Simulation summary

| crystal | system | functional | result |
|---|---|---|---|
| Ni on one Ti site 4.2 Å below the TiN(100) surface | - | rev-vdW-DF2 | height of Ni above the clean surface's top atoms -4.57 Å; displacement of Ni from the lattice site 0.48 Å; distance from Ni to the nearest N 1.93 Å; distance from Ni to the nearest Ti 2.61 Å; Bader charge of Ni 0.59 e; largest displacement of a host atom 0.14 Å |
| Ni in place of one Mo atom 4.6 Å below the Si-terminated hexagonal MoSi2(10-11) surface | - | rev-vdW-DF2 | height of Ni above the clean surface's top atoms -4.75 Å; displacement of Ni from the lattice site 0.23 Å; distance from Ni to the nearest Si 2.45 Å; Bader charge of Ni -0.18 e; largest displacement of a host atom 0.14 Å |
| substitutional Ni impurity at a lattice site 0.7 Å beneath the (111) surface of Mo | - | rev-vdW-DF2 | height of Ni above the clean surface's top atoms -1.04 Å; displacement of Ni from the lattice site 0.31 Å; distance from Ni to the nearest Mo 2.43 Å; Bader charge of Ni -0.58 e; largest displacement of a host atom 0.11 Å |
| Ni_Si in CoSi2(110) (Co/Si-terminated, site depth 1.9 Å) | structural relaxation displaces nickel from the site | rev-vdW-DF2 | height of Ni above the clean surface's top atoms 0.03 Å; displacement of Ni from the lattice site 2.39 Å; distance from Ni to the nearest Si 2.32 Å; distance from Ni to the nearest Co 2.48 Å; Bader charge of Ni -0.27 e; largest displacement of a host atom 1.09 Å |